DFT results

beta-Si3N4 [P63/m], Hf migration by the interstitial mechanism, path: the lowest for long-range travel along one line, charge +2 | HSE06 (remark: not checked against measurements) | migration barrier Em: 0.70 eV | migration volume (positive if pressure raises the barrier): -0.5 Å³
SiCl2CH2CHCH2 adsorbed on the NiSi (010) facet terminated by nickel and silicon (b axis shortest, c axis longest) | RPBE//rev-vdW-DF2 (remark: the same calculation in rev-vdW-DF2 missed its lab check) | ΔE_form (ref. CH4(g), SiH4(g), HCl(g), H2(g)): 0.67 eV
clean (110) facet of W, reaction HfCp(NMe2)3 → C11H22HfN3* + H* (by C-H scission; HfCp(NMe2)3 = (cyclopentadienyl)tris(dimethylamido)hafnium) at a full inhibitor layer of aniline (bound by aniline → C6H6N* + ½ H2; 2.0 per nm²), less one molecule per cell,, 1.48 nm² cell | optB88-vdW//r2SCAN+rVV10 (remark: not checked against measurements; an unconfirmed saddle) | transition-state energy referenced to the reactants at infinite separation: -1.20 eV | ΔE‡ (from the adsorbed state): 0.72 eV | ETS(inhibited) − ETS(uninhibited), each at its best site: 1.32 eV
inward migration of hydrogen at the stepped (211) surface of iridium, 1.4 H atoms/nm², from its most stable site up to 2.15 Å deep to that 2.15 to 4.3 Å deep, no tunneling | rev-vdW-DF2 + harmonic transition-state theory | log₁₀ k (T = 200 °C, k in s⁻¹): 6.6 | log₁₀ k (T = 300 °C, k in s⁻¹): 7.7 | log₁₀ k (T = 400 °C, k in s⁻¹): 8.5
amorphous oxide of In and Ga in the atomic ratio 3:1, Ga atom (bonded to 5 O at 1.90 to 1.98 Å), defect-free, quenched sample 2 | HSE06 on r2SCAN geometries (remark: such values missed their lab check; a learned potential made the glass) | ⁷¹Ga quadrupolar coupling constant C_Q: 12.6 MHz
sphalerite-structure Al0.67Sc0.33N:Gd (12.5 at.% of cations), stress-free, one quasi-random Al26Sc16Gd6N48 cell | LDA (remark: not checked against measurements) | energy relative to the wurtzite phase: 141.8 meV per formula unit
α-quartz SiO2 [P3_221], N_O-Sn_Si pair, charge 0, spin 1/2, about C1 symmetry, nucleus: Si with 3 O at 1.60 to 1.62 Å and 1 N at 1.71 Å, 1.71 Å from the atom with the most spin | HSE06 (remark: the isotropic part lacks core polarization) | ²⁹Si HFC Axx (principal value of smallest magnitude): 36.9 MHz | intermediate-magnitude principal value of the ²⁹Si hyperfine tensor: 37.3 MHz | ²⁹Si HF tensor principal value Aii (largest in magnitude): 39.3 MHz
Mo(110), with half a layer of O in threefold hollows (2×1), surface Mo atom (bonded to O and 10 Mo, and to F of the adsorbate; 1.1 Å below the adsorbate-free surface's top heavy atom; one of 4 alike) beside the adsorbed product of the step WF6 → WF5* + F*, coverage 0.89 per nm² | r2SCAN+rVV10 (remark: the product may have lower forms) | d(Mo–O): 2.06 Å | shortest Mo–Mo bond: 2.54 Å | longest Mo–Mo bond: 3.24 Å | d(Mo–F_ads): 2.29 Å
CF2 adsorbate on TiN(111) capped with a saturated NH layer in place of the next N layer, coverage 1.08 per nm², intact | vdW-DF2 (remark: not checked against measurements; an idealized termination; at best metastable, as a reacted form is lower in r2SCAN+rVV10) | Ead (negative values indicate attraction to the surface): -0.88 eV
ordered inverse spinel Zn2SnO4 [P4_122], Sb_Zn center, on the 4c site with 4 O neighbours at a mean 1.99 Å, with the pure elements as reservoirs | rev-vdW-DF2 with HSE06 band edges (remark: not checked against measurements) | formation energy for EF in the middle of the band gap: 0.93 eV | q minimizing the formation energy E_f(q) at EF = Eg/2 above the VBM: 1 e
cubic In2O3, Ca_In center, C2-symmetric In site, charge -1, no free-carrier scattering, 1e20 defects/cm³ | HSE06 (partly with r2SCAN force constants) + T-matrix and Boltzmann transport (remark: the same calculation in r2SCAN missed its lab check on dopants that give free carriers) | phonon thermal conductivity at 300 K with the defect's mass mismatch but unchanged force constants: 12.4 W m⁻¹ K⁻¹
gas-phase reaction e + FeI(CO)4 → CO⁺ + FeI(CO)3 + 2e | r2SCAN-D4//ωB97X-D3(BJ) (remark: not checked against measurements; a ground state's spin is unsure) | thermochemical threshold at 0 K: 15.25 eV
antipolar orthorhombic (Pbca) Hf0.5Zr0.5O2 where Ge occupies 6.25% of the cation sites and uncompensated vacancies occupy 3.12% of the O sites, stress-free, one quasi-random Hf15Zr15Ge2O62 cell | PBEsol (remark: not checked against measurements) | shortest lattice parameter of the pseudocubic cell: 4.996 Å | intermediate pseudo-cubic cell parameter: 5.083 Å | max(apc, bpc, cpc): 5.243 Å
SiCl2 adsorbate on dimerized Si0.5Ge0.5(100), 2×1 reconstruction, every dimer atom carrying exactly one H, coverage 0.82 per nm², reacted: its Si on 1 Ge and 1 Si, inserted into a surface bond, and in the surface 1 Ge-Si bond opened | rev-vdW-DF2//r2SCAN+rVV10 (remark: not checked against measurements; one random arrangement of the alloy; other products may be lower) | reactive adsorption energy relative to the gas-phase molecule (negative = exothermic): -1.87 eV
gas-phase ion-pair formation e⁻ + Mo(PhEt)2 → Mo(PhEt)⁻ + PhEt⁺ + e⁻, PhEt: ethylbenzene | r2SCAN-D4//ωB97X-D3(BJ) (remark: not checked against measurements) | thermochemical threshold at 0 K: 11.49 eV
lone Mg adatom on a suspended h-BN sheet, one layer thick, with one SW defect, where it lands from above | r2SCAN+rVV10 (remark: this method missed its lab check; the atom heals the defect) | Δz from the sheet mid-plane (positive upward): 3.48 Å
the aqueous equilibrium [Ti(OH)4(H2O)2] + CH4N2O ⇌ [TiO(CH4N2O)(OH)2(H2O)2] + H2O, ligand, in any protonation state: urea | DLPNO-CCSD(T)/CBS//B3LYP-D4 plus ωB97M-V/SMD solvation with no outer waters (remark: not checked against measurements, and ωB97M-V/SMD's mean absolute error on binding constants is 8.1 log units) | log10(Keq) at T = 25 °C: 5.8
3C-SiC [F-43m], B_C center, 3C polytype, charge 0, spin 1/2, about C1 symmetry, nucleus: C with 4 Si at 1.89 to 1.91 Å, 3.04 Å from the atom with the most spin | r2SCAN on HSE06 geometries | atomic spin population (Voronoi partitioning): 0.065 electrons
InAl7N8 [Cm], As_In center, an ordered alloy, with the pure elements as reservoirs | r2SCAN with HSE06 band edges (remark: not checked against measurements) | formation energy for EF in the middle of the band gap: 0.89 eV | q minimizing the formation energy E_f(q) at EF = Eg/2 above the VBM: 2 e
gas-phase reaction BCl2(NiPr2) → BHCl2 + iPrN=CMe2 | transition-state theory on r2SCAN-D4//PBE0-D3(BJ) (remark: not checked against measurements) | log10 of the first-order rate coefficient at the high-pressure limit, in s⁻¹, at 200 °C: -8.1 | log10 of the first-order rate coefficient at the high-pressure limit, in s⁻¹, at 300 °C: -4.3 | log10 of the first-order rate coefficient at the high-pressure limit, in s⁻¹, at 400 °C: -1.6
AlN(0001) with 75% of the surface Al atoms bearing NH2 and 25% bearing NH3, reaction N-H* + MoCl5 → N-MoCl4* + HCl, 1.00 nm² cell | rev-vdW-DF2//r2SCAN+rVV10 (remark: r2SCAN+rVV10 missed its lab check on barriers; a lower path may exist; a proton moves first, over the path's highest saddle; the polar slab has an unscreened field) | transition-state energy of a proton's move on adsorption (relative to the separated reactants): -0.04 eV
Si, As_Si center, charge +1, no free-carrier scattering, 1e20 defects/cm³, 300 K, relaxation-time approximation | HSE06 (partly with r2SCAN force constants) + T-matrix and Boltzmann transport (remark: the same calculation in r2SCAN missed its lab check on dopants that give free carriers) | 50% accumulation frequency of the lattice thermal conductivity: 1.7 THz | cutoff phonon mean free path for 50% accumulation of κ_lat: 1400 nm
dissociative attachment process e + ZrBr2 → Br + ZrBr⁻ in the gas phase | B2GP-PLYP-D3(BJ)//ωB97X-D3(BJ) (remark: not checked against measurements; spin-contaminated) | thermochemical threshold at 0 K: 3.68 eV
one Hf atom on free-standing monolayer 1T-PtSe2 with two Se vacancies, one in each face and as close as they can be | r2SCAN+rVV10 (remark: not checked against measurements; a lower state that displaces an atom of the sheet isn't counted) | energy barrier for passing through the monolayer from its lowest-energy site: 1.12 eV